Simulation summary

Crystal, Case, Theory, Remark, Core-level O 1s binding-energy shift (relative to its element's mean in the defect-free film) [eV]
a-InGaZnO4, "O atom (neighbours Zn at 2.10 Å (which has 4 O), In at 2.11 Å (4 O), In at 2.28 Å (5 O), In at 2.42 Å (5 O); 2.45 Å from the defect) at an O vacancy (charge 0; the missing O was bonded to 3 In; nearest metals In at 1.7 Å, In at 1.8 Å, In at 2.1 Å, Zn at 3.1 Å and In at 3.2 Å)", LAK ΔSCF on r²SCAN geometries, not checked against measurements; a learned potential made the glass, -0.87